Calculated properties

According to optB88-vdW, Pb3Si [R3m] (on the lattice of Sn3Si) has a density of states N(E) averaged over approximately EF ± 0.2 eV of 0.213 states/eV per atom. According to DFT-PBEsol, EuTiO3 [Pm-3m] (+2.4% biaxial strain in the (110) plane) (remark: doubtful) has a density of states N(E) averaged over approximately EF ± 0.2 eV of 0.776 states/eV per atom and a spin polarization P close to the Fermi level of 74.11 %. According to DFT-PBEsol, Cu3Sn [P63/mmc] (+3% uniaxial strain along [1-100]) has a density of states N(E) averaged over approximately EF ± 0.2 eV of 0.275 states/eV per atom and a σ (uniaxial, tension positive) of 2.372 GPa. According to DFT-PBEsol, Pt2Pd2GeSi3 [Pm] has a density of states N(E) averaged over approximately EF ± 0.2 eV of 0.288 states/eV per atom.